DFT results

A substitutional Au dopant adjacent to a substitutional Sn dopant (Au_Si–Sn_Si) in Si (charge +1, spin 1, about C3v symmetry, nucleus: Si with 3 Si at 2.34 to 2.36 Å and 1 Au at 2.42 Å, 2.42 Å from the atom with the most spin, mean of 3 alike) was studied in r²SCAN on HSE06 geometries (remark: the ground state is unsure), where its net spin on the atom (in its Voronoi cell) equals 0.231 electrons.